First-principles data

crystal	space group	case	functional	distance between Re and its 4 nearest Ge neighbours [Å]	Re–Ge bond-stretching force constant (4 nearest Ge neighbours) [eV/Å²]
zinc-blende GeSi	F-43m	Re on Si's site, ordered model, charge -1	PBEsol	2.39	12.2